Calculated properties

| compound | case | functional | remark | result |
|---|---|---|---|---|
| bare Co(0001) surface | surface Co atom (bonded to 2 H and 9 Co; 0.1 Å above the adsorbate-free surface's top heavy atom) beside reacted AsH3 (split into As (on Co) and 3 × H (on Co)), adsorption density 1.19 nm⁻² | r²SCAN ΔSCF on r²SCAN+rVV10 geometries | its lab check passed, but had no case like this; other products may be lower; about the mean of a spin-split line | E_B(Co 2p3/2) − E_B(substrate Co 2p3/2) -0.01 eV; Co 2p3/2 CLS in the initial-state approximation, relative to the substrate peak -0.04 eV; relaxation contribution to the Co 2p3/2 chemical shift with respect to the substrate peak 0.03 eV |
| normal Hf-O bond near the interface of a-HfO₂ on a-In₂O₃ | 2.0 Å into the amorphous HfO2 from interface 1, total charge 0, reaction: Hf-O + H2 → Hf-H + H-O | DFT (r2SCAN) | one path at one site in one model; an end point may not be fully relaxed; the path dips below its end; the products have a lower arrangement; not checked against measurements | E_FS − E(site⁰) − E(H₂, gas) 1.41 eV |
| bixbyite indium oxide | Ti_In defect, most stable geometry for each charge state | hybrid DFT (HSE06) | not checked against measurements | ΔE_f (q = +1, E_F = E_VBM) at a hydrostatic volume change ΔV/V_0 = -1.5% -126 meV; ΔE_f (q = +1, E_F = E_VBM) at a hydrostatic volume change ΔV/V_0 = +1.5% 121 meV; E_f(ε) − E_f(0) for charge state q = +1 with E_F at the VBM, biaxial strain ε = -2% in the (001) plane, most favorable orientation -147 meV; E_f(ε) − E_f(0) for charge state q = +1 with E_F at the VBM, biaxial strain ε = +2% in the (001) plane, most favorable orientation 178 meV; strain-induced shift in formation energy for the lowest-energy defect orientation, uniaxial stress along [110], -1% strain, q = +1, E_F = E_VBM -26 meV; strain-induced shift in formation energy for the lowest-energy defect orientation, uniaxial stress along [110], +1% strain, q = +1, E_F = E_VBM 24 meV |
| one Au atom on free-standing monolayer 1T-PtSe2 with one Pt vacancy | - | RPBE on r²SCAN+rVV10 geometries | the same calculation in r2SCAN+rVV10 missed its lab check; a much deeper state that heals the lattice may be missing; a lower state that displaces an atom of the sheet isn't counted | −ΔE_ads at the most stable site, relative to the free atom 1.85 eV; energy of the lowest-energy site referenced to the adatom on the pristine sheet -1.14 eV |